Within PBEsol, the band of the free N-H stretch of hydrogen-bonded NH2 bonded to Hf and Si (one mode per cell) at the reacting site after the step N-H* + Hf(OMe)4 → N-Hf(OMe)3* + MeOH on β-Si3N4(0001) surface terminated with 6.0 NH2 and 6.0 NH per nm² (1.5 nm² cell) (remark: such values missed their lab check in r2SCAN+rVV10; the product may have lower forms) is found to have a harm. freq. of 3402 cm-1.